Calculated properties

With HSE06, we obtain for a pair made of Si on the Al site and Hf on the Al site in theta-Al₂O₃ (in its lowest form at each charge) (remark: not checked against measurements) a ΔE^f (q = 0, hydrostatic, ΔV/V0 = -1.5%) of 252 meV, a ΔE^f (q = 0, hydrostatic, ΔV/V0 = +1.5%) of -249 meV, a ΔE_form (-2% biaxial strain, (001) plane, q = 0) of 240 meV, a ΔE_form (+2% biaxial strain, (001) plane, q = 0) of -180 meV, a ΔEf (q = 0) at -1% strain under uniaxial stress along [100] of -43 meV and a ΔEf (q = 0) at +1% strain under uniaxial stress along [100] of 47 meV.
Calculations on the dissociation step *Co(CH₂CHCH)(CO)₃ → *Co(CO)₃ + *CH₂CHCH on the (110) facet of CoSi₂ terminated by both Co and Si with RPBE//rev-vdW-DF2 (remark: this method puts whole depositions too far uphill) yield a reaction energy with each species adsorbed separately of -1.53 eV.